{"compound": "Zr2RhH", "space_group": "I4/mcm", "method": "r2SCAN", "computed band gap [eV]": 0.00}
{"compound": "PaPb2O4Cl", "space_group": "P4/mmm", "method": "HSE06", "computed band gap [eV]": 3.40}
{"compound": "GaAcO", "space_group": "I41/amd", "method": "r2SCAN+rVV10", "heat of formation [eV per atom]": -2.25}
{"compound": "SbBO4", "space_group": "I-4", "method": "r2SCAN, static, by perturbation theory", "powder-averaged static SHG coefficient [pm/V]": 6.42, "largest zero-frequency second-harmonic coefficient d for co-polarized fields [pm/V]": 8.77}
{"compound": "BaNaPO4", "space_group": "P3m1", "method": "HSE06", "computed Eg (direct) [eV]": 6.49}
{"compound": "ZrSi", "space_group": "Fm-3m", "method": "PBEsol, quasi-harmonic to first order", "average linear thermal expansion coefficient at room temperature (PBEsol) [ppm/°C]": 6.8, "average linear thermal expansion coefficient from 300 to 1000 K calculated with PBEsol [ppm/°C]": 7.6, "average Grüneisen parameter at room temperature (PBEsol)": 1.27, "experiment": "ZrSi (phase not stated): linear thermal expansion coefficient = 8.3 10⁻⁶/K"}
{"compound": "RhThH6", "space_group": "R-3m", "method": "r2SCAN", "min. optical phonon freq. (Γ point) [cm^-1]": 115, "highest Γ-point phonon frequency without LO–TO splitting [cm^-1]": 1765}
{"compound": "Ta3Ba4KS12", "space_group": "P1", "method": "r2SCAN+rVV10", "bulk modulus B0 [GPa]": 24}
{"compound": "ordered Na0.5Li0.5N3", "space_group": "C2/m", "method": "r2SCAN+rVV10", "theoretical density [g/cm³]": 1.99, "energy above the convex hull of competing phases [meV/atom]": 36, "energy of cohesion [eV per atom]": 4.12}
{"compound": "HgCd2", "space_group": "I4/mmm", "system": "wavelength: 886, thickness: 10", "method": "r2SCAN", "b*": -4, "chroma C*": 5, "total solar absorptance of a smooth, flat surface [%]": 19, "T_vis (daylight, 10 nm thick film) [%]": 15, "spectral width of the hyperbolic region [eV]": 0.00, "ΔR between polarizations at 886 nm [points]": 2}
{"compound": "Bi2LaO4Br", "space_group": "P4/mmm", "method": "a symmetry test for piezoelectricity", "highest piezoelectric charge constant in shear [pC/N]": 0.0}
{"compound": "Rh4Ni2Nb3B6", "space_group": "P1", "method": "r2SCAN", "magnetization M [μ_B/atom]": 0.00}